{"formula": "MgCdSSe", "sg": "R3m, #160", "xc": "HSE06", "average volume per atom [Å³ per atom]": 25.8}
{"formula": "HgTl2PbCl4", "sg": "C2/m", "case": "-3% biaxial strain in the (100) plane", "xc": "r²SCAN+SOC", "average volume per atom [Å³ per atom]": 30.4}